Calculated properties

rVV10 gives γ-gallium monoselenide (under uniaxial strain of +2% in the [1-100] direction) (remark: without LO-TO splitting) a highest zone-center phonon frequency of 284 cm-1. In the lab, unstrained GaSe (γ, R3m) shows a highest zone-centre phonon of 307.4 cm⁻¹ (single crystal, 298 K, A1 mode, Raman scattering).
Stillinger-Weber (force field) predicts that Cd<sub>2</sub>Zn<sub>2</sub>SSe<sub>3</sub> (space group R3m) has a bulk modulus of 65 GPa.
DFT-HSE06 gives Pd<sub>6</sub>CuAu<sub>2</sub>Zn<sub>3</sub> (space group Cmmm) (at 20 GPa) a calculated band gap of 0.00 eV.
DFT-HSE06 predicts that Ba<sub>2</sub>PbF<sub>6</sub> (space group Immm) ((010) biaxial strain, ε = +0.8%) (remark: without LO-TO splitting) has a highest zone-center phonon frequency of 305 cm-1.
DFT-r2SCAN predicts that Nb<sub>2</sub>NiAl<sub>3</sub> (space group R-3m) has a density of 6.079 g/cm³, a mean distance to the nearest neighbour of 2.592 Å, a lattice constant a of 5.113 Å, a lattice constant c of 11.78 Å and a mean distance from the Nb site to its 16 nearest neighbours of 2.972 Å.
DFT-HSE06 gives NaCP (space group Cc) a formation energy of 0.66 eV/atom.
DFT-HSE06 predicts that ZrPdNiGe (space group F-43m) (remark: doubtful: the cell is unstable against strain in DFT) has an elastic constant C11 of 163.3 GPa, an elastic constant C12 of 170.5 GPa and an elastic constant C44 of -0.77 GPa.
HISS predicts that CrAl<sub>2</sub>Ga<sub>2</sub> (space group Fmmm) has an elastic Debye temperature of 522.8 K.
DFT-r2SCAN gives SiGeO<sub>4</sub> (space group P1) a formation energy of -2.38 eV/atom.
DFT-r2SCAN predicts that Cs<sub>4</sub>Pt<sub>2</sub>S<sub>2</sub>TeSe (space group Cm) (remark: doubtful) has a mean electron effective mass of 0.94 m_e.
TM gives Ga<sub>3</sub>AlP<sub>2</sub>As<sub>2</sub> (space group Fmm2) (remark: doubtful: the cell isn't fully relaxed) a calculated smallest direct gap of 1.400 eV.
DFT-HSE06 gives AgNi<sub>2</sub>AlO<sub>4</sub> (space group I-42m) a largest spin moment on one atom of 1.640 μB.
AM05 gives NiAs-type PtSn (space group P63/mmc) (remark: without LO-TO splitting) a highest zone-center phonon frequency of 191 cm-1.
r2SCAN+SOC gives Nb<sub>2</sub>Ta<sub>4</sub>Mo<sub>3</sub> (space group P-3m1) a volume of 17.0 Å³/atom.
DFT-HSE06 predicts that MgTiAu<sub>4</sub> (space group Cmmm) has a lowest optical phonon at the zone centre (negative if imaginary) of 34.20 cm⁻¹.
DFT-HSE06 gives Ba<sub>2</sub>SrSO<sub>6</sub> (space group Fm-3m) (remark: without LO-TO splitting) a highest zone-center phonon frequency of 779 cm-1.
PET-OMAD-S (machine-learned potential) predicts that Sr<sub>6</sub>SnO<sub>8</sub> (space group Fm-3m) has a volume of 17.0 Å³/atom.
EAM (force field) gives Pt<sub>5</sub>Pd<sub>3</sub> (space group R-3m) a lowest optical phonon at the zone centre (negative if imaginary) of 74.68 cm⁻¹.
DFT-r2SCAN gives Ge<sub>4</sub>RuP<sub>4</sub> (space group P1) ((001) biaxial strain, ε = -1.5%) a lowest optical phonon at the zone centre (negative if imaginary) of 141.0 cm⁻¹.
DFT-PBEsol gives MnPt<sub>8</sub> (space group I4/mmm) (+6.75% shear deformation between [100] and [001]) (remark: without LO-TO splitting) a highest zone-center phonon frequency of 229 cm-1.
DFT-r2SCAN gives WNi<sub>2</sub> (space group Immm) (ε<sub>biax</sub> = +2% in the (001) plane, all other strains zero) a lowest optical phonon at the zone centre (negative if imaginary) of 126.0 cm⁻¹.
DFT-HSE06 gives Rb<sub>4</sub>Li<sub>2</sub>BiSb (space group Amm2) (under uniaxial strain of -3% in the [001] direction) a lowest optical phonon at the zone centre (negative if imaginary) of 40.28 cm⁻¹.
Stillinger-Weber (force field) gives Cd2Hg2SSe3 (space group Pm) a bulk modulus of 55 GPa.
DFT-PBEsol gives Zr<sub>2</sub>TaNbGe<sub>2</sub> (space group Immm) a formation energy of -0.74 eV/atom.
vdW-DF-C09 predicts that TiPd3Zn2 (space group P4/mmm) has a density of states within about 0.4 eV of the Fermi level of 0.549 states/eV per atom and a largest spin moment on one atom of 0.046 μB.
rVV10 predicts that pentafluorophosphorane (space group P6<sub>3</sub>/mmc) (at 0.5 GPa) (remark: without LO-TO splitting) has a highest zone-center phonon frequency of 934 cm-1.
CHGNet 0.3.0 (machine-learned potential) predicts that cobalt arsenide sulfide (space group Pmn2<sub>1</sub>) (+1.2% shear deformation between [010] and [001]) has an energy relative to the unstrained cell of 0.257 meV/atom and a shear stress of 0.441 GPa.
r2SCAN+D3(BJ) gives HfSeTe (space group P3m1) (under uniaxial strain of +1.2% in the [11-20] direction) a lattice constant a of 3.860 Å, a lattice constant c of 19.50 Å, a density of 7.569 g/cm³, a mean distance to the nearest neighbour of 2.760 Å, a shortest distance from Te to its first shell of neighbours of 2.857 Å and a longest distance from Te to its first shell of neighbours of 2.887 Å.
DFT-r2SCAN gives CaVPt2Sn (space group I-4m2) (remark: without LO-TO splitting) a highest zone-center phonon frequency of 226 cm-1.
DFT-PBEsol predicts that CdZn3Te4 (space group R3m) has a lowest optical phonon at the zone centre (negative if imaginary) of 27.84 cm⁻¹.
DFT-HSE06 predicts that Mg2Y3Li (space group P4/mmm) (remark: without LO-TO splitting) has a highest zone-center phonon frequency of 314 cm-1.
DFT-HSE06 gives Sc<sub>2</sub>Co<sub>2</sub>RuIr (space group C2/m) a volume of 15.5 Å³/atom.